Simulation summary

Calculations on NbTaRuCo5 (Pmm2) (P = 5 GPa) with DFT (r2SCAN) yield a theoretical bandgap of 0.00 eV.
With DFT-PBEsol, we obtain for Mn3Fe3Ge2 (R-3m) (remark: doubtful) a theoretical bandgap of 0.00 eV.